Simulation summary

transition-state theory on r2SCAN+rVV10 gives the reaction Hf(MeCp)2Me2 → C14H19Hf* + H* (by C-H scission; Hf(MeCp)2Me2 = dimethylbis(methylcyclopentadienyl)hafnium) at a full inhibitor layer of aniline (bound by aniline → C6H6N* + ½ H2; 1.9 per nm²) on bare Ru(0001) (1.57 nm² cell, gas at 10 Pa) (remark: not checked against measurements; assumes that the H is carried off; with estimated vibrations) a log10 of the net rate per site in s⁻¹ at 150 °C, for this reaction in the absence of competing ones of 4.1, a log10 of the net rate per site in s⁻¹ at 250 °C, for this reaction in the absence of competing ones of 4.1 and a log10 of the net rate per site in s⁻¹ at 350 °C, for this reaction in the absence of competing ones of 4.0.
transition-state theory on r2SCAN+rVV10 gives the reaction TiI4 → TiI3* + I* at a full inhibitor layer of butanethiol (bound by BuSH → C4H9S* + ½ H2; 5.6 per nm²), less one molecule per cell, on bare TiN(100) slab (lateral cell area 1.78 nm², under 10 Pa of gas) (remark: not checked against measurements; the inhibitors move aside, over an unknown barrier; the product can fall back, so it assumes a further step that takes 1 s; the reference layer relaxed to a lower form; with estimated vibrations) a log10 of the net rate per site in s⁻¹ at 250 °C, for this reaction in the absence of competing ones of -14.4, a log10 of the net rate per site in s⁻¹ at 400 °C, for this reaction in the absence of competing ones of -14.3 and a log10 of the net rate per site in s⁻¹ at 550 °C, for this reaction in the absence of competing ones of -14.1.
transition-state theory on HSE06-D3(BJ)//r2SCAN+rVV10 predicts that the reaction MoCp2H2 → MoH(C5H5)2* + H* (MoCp2H2 = bis(cyclopentadienyl)dihydridomolybdenum) on amorphous Ta$_2$O$_5$ with 4.7 OH per 100 Å² of surface (lateral cell area 1.27 nm², under 10 Pa of gas) (remark: r2SCAN+rVV10 missed its lab check on sticking probabilities; one patch of a glass that a learned potential made; the product can fall back, so it assumes a further step that takes 1 s; the slab has a lower form; with estimated vibrations) has a log10 of the net rate per site in s⁻¹ at 150 °C, for this reaction in the absence of competing ones of -12.6, a log10 of the net rate per site in s⁻¹ at 250 °C, for this reaction in the absence of competing ones of -10.3, a log10 of the net rate per site in s⁻¹ at 350 °C, for this reaction in the absence of competing ones of -10.2 and a log10 of the net rate per site in s⁻¹ at 450 °C, for this reaction in the absence of competing ones of -10.7.
transition-state theory on HSE06-D3(BJ)//r2SCAN+rVV10 gives the reaction [C5H4N]H* + HfCl4 → [C5H4N]HfCl3* + HCl at a full inhibitor layer of pyridine (bound by pyridine → C5H4N* + H*; 2.0 per nm²) on amorphous MoO$_3$, OH coverage 4.1 nm⁻² (native MoOx model) (lateral cell area 1.46 nm², under 10 Pa of gas) (remark: not checked against measurements; a structure isn't fully relaxed; from a constrained structure, not a true saddle; its electronic state is in doubt; one patch of a glass that a learned potential made; with estimated vibrations) a log10 of the net rate per site in s⁻¹ at 150 °C, for this reaction in the absence of competing ones of -21.2, a log10 of the net rate per site in s⁻¹ at 250 °C, for this reaction in the absence of competing ones of -14.6 and a log10 of the net rate per site in s⁻¹ at 350 °C, for this reaction in the absence of competing ones of -10.1.
transition-state theory on optB88-vdW//r2SCAN+rVV10 predicts that the reaction O-H* + Cu(dmap)2 → O-Cu(dmap)* + Hdmap (Cu(dmap)2 = bis(1-dimethylamino-2-propoxo)copper) at a full inhibitor layer of (dimethylamino)trimethylsilane (bound by SiMe3(NMe2) + H* → SiC3H9* + C2H7N; 2.8 per nm²), less one molecule per cell, on amorphous SiO2 with 4.1 OH per nm² (1.45 nm² cell, gas at 10 Pa) (remark: not checked against measurements; an unconfirmed saddle; one patch of a glass that a learned potential made; the slab has a lower form; with estimated vibrations) has a log10 of the net rate per site in s⁻¹ at 150 °C, for this reaction in the absence of competing ones of 0.3, a log10 of the net rate per site in s⁻¹ at 250 °C, for this reaction in the absence of competing ones of 0.6 and a log10 of the net rate per site in s⁻¹ at 350 °C, for this reaction in the absence of competing ones of 0.0.
transition-state theory on rev-vdW-DF2//r2SCAN+rVV10 predicts that the reaction [C6H5N]H* + Al(iBu)3 → [C6H5N]Al(iBu)2* + isobutane (Al(iBu)3 = triisobutylaluminium) at a full inhibitor layer of aniline (bound by aniline → C6H6N* + ½ H2; 5.4 per nm²) on clean Cu(111) (lateral cell area 1.48 nm², under 10 Pa of gas) (remark: not checked against measurements; a lower path may exist; from a constrained structure, not a true saddle; the final products' energy is unknown; with estimated vibrations) has a log10 of the net rate per site in s⁻¹ at 150 °C, for this reaction in the absence of competing ones of -71.7, a log10 of the net rate per site in s⁻¹ at 250 °C, for this reaction in the absence of competing ones of -58.5 and a log10 of the net rate per site in s⁻¹ at 350 °C, for this reaction in the absence of competing ones of -49.4.
transition-state theory on rev-vdW-DF2//r2SCAN+rVV10 gives the reaction MoCp2H2 → MoH(C5H5)2* + H* (MoCp2H2 = bis(cyclopentadienyl)dihydridomolybdenum) at a full inhibitor layer of butanethiol (bound by BuSH → C4H9S* + ½ H2; 6.1 per nm²), less one molecule per cell, on bare W(110) (1.48 nm² cell, gas at 10 Pa) (remark: not checked against measurements; assumes that the H is carried off; from a constrained structure, not a true saddle; other bonds change too; the inhibitors move aside, over an unknown barrier; the reference layer relaxed to a lower form; the top may be a constrained point on the way into the layer; with estimated vibrations) a log10 of the net rate per site in s⁻¹ at 150 °C, for this reaction in the absence of competing ones of -21.1, a log10 of the net rate per site in s⁻¹ at 250 °C, for this reaction in the absence of competing ones of -17.3 and a log10 of the net rate per site in s⁻¹ at 350 °C, for this reaction in the absence of competing ones of -14.7.
transition-state theory on rev-vdW-DF2//r2SCAN+rVV10 predicts that the reaction [C8H17O3P]H* + HfCl4 → [C8H17O3P]HfCl3* + HCl at a full inhibitor layer of octylphosphonic acid (bound by OctPO3H2 + NH2* → PC8H18O3* + NH3; 4.3 per nm²), less one molecule per cell, on amorphous Si$_3$N$_4$ with 4.3×10¹⁴ cm⁻² NH$_2$ and 4.3×10¹⁴ cm⁻² NH (lateral cell area 1.16 nm², under 10 Pa of gas) (remark: not checked against measurements; a chelated product may be lower; from a constrained structure, not a true saddle; its edge-sharing tetrahedra may be unusually reactive; one patch of a glass that a learned potential made; the reference layer relaxed to a lower form; the separated products may be too high; the slab has a lower form; the top may be a constrained point on the way into the layer; with estimated vibrations) has a log10 of the net rate per site in s⁻¹ at 150 °C, for this reaction in the absence of competing ones of -1.5, a log10 of the net rate per site in s⁻¹ at 250 °C, for this reaction in the absence of competing ones of -1.3 and a log10 of the net rate per site in s⁻¹ at 350 °C, for this reaction in the absence of competing ones of -1.2.
transition-state theory on rev-vdW-DF2//r2SCAN+rVV10 gives the reaction O-H* + HfCl4 → O-HfCl3* + HCl at a full inhibitor layer of 1,2,4-triazole (bound by triazole + OH* → C2H2N3* + H2O; 4.2 per nm²) on amorphous HfO$_2$ with 6.7 OH per 100 Å² of surface (lateral cell area 1.19 nm², under 10 Pa of gas) (remark: not checked against measurements; from a constrained structure, not a true saddle; one patch of a glass that a learned potential made; with estimated vibrations) a log10 of the net rate per site in s⁻¹ at 150 °C, for this reaction in the absence of competing ones of -18.0, a log10 of the net rate per site in s⁻¹ at 250 °C, for this reaction in the absence of competing ones of -14.2 and a log10 of the net rate per site in s⁻¹ at 350 °C, for this reaction in the absence of competing ones of -12.1.
transition-state theory on optB88-vdW//r2SCAN+rVV10 gives the reaction Ge-H* + Si3H8 → Ge-SiH(SiH3)2* + H2 on Si$_{0.5}$Ge$_{0.5}$(100)-(2×1) with the dangling bond of each dimer atom saturated by one H (lateral cell area 1.22 nm², under 10 Pa of gas) (remark: r2SCAN+rVV10 missed its lab check on sticking probabilities; one random arrangement of the alloy) a log10 of the net rate per site in s⁻¹ at 150 °C, for this reaction in the absence of competing ones of -14.1, a log10 of the net rate per site in s⁻¹ at 250 °C, for this reaction in the absence of competing ones of -11.4, a log10 of the net rate per site in s⁻¹ at 350 °C, for this reaction in the absence of competing ones of -9.6 and a log10 of the net rate per site in s⁻¹ at 450 °C, for this reaction in the absence of competing ones of -8.3.
transition-state theory on optB88-vdW//r2SCAN+rVV10 gives the reaction HfCp(NMe2)3 → Hf(C5H5)(NMe2)2* + NMe2* (HfCp(NMe2)3 = (cyclopentadienyl)tris(dimethylamido)hafnium) on clean Ir(111) (lateral cell area 1.02 nm², under 10 Pa of gas) (remark: r2SCAN+rVV10 missed its lab check on sticking probabilities; a higher saddle may lie on the way; crowded by its periodic images; no saddle was found; the adsorbed molecule has a nearly broken bond; the path is probably at a poor site; the product can fall back, so it assumes a further step that takes 1 s) a log10 of the net rate per site in s⁻¹ at 150 °C, for this reaction in the absence of competing ones of -5.7, a log10 of the net rate per site in s⁻¹ at 250 °C, for this reaction in the absence of competing ones of -4.9, a log10 of the net rate per site in s⁻¹ at 350 °C, for this reaction in the absence of competing ones of -4.4 and a log10 of the net rate per site in s⁻¹ at 450 °C, for this reaction in the absence of competing ones of -4.0.
transition-state theory on r2SCAN+rVV10 predicts that the reaction AlCl3 → AlCl* + Cl* + Cl* on clean Mo(110) (lateral cell area 1.12 nm², under 10 Pa of gas) (remark: this method missed its lab check on sticking probabilities; an upper limit; no saddle was found) has a log10 of the net rate per site in s⁻¹ at 150 °C, for this reaction in the absence of competing ones of 4.3, a log10 of the net rate per site in s⁻¹ at 250 °C, for this reaction in the absence of competing ones of 4.3, a log10 of the net rate per site in s⁻¹ at 350 °C, for this reaction in the absence of competing ones of 4.3 and a log10 of the net rate per site in s⁻¹ at 450 °C, for this reaction in the absence of competing ones of 4.2.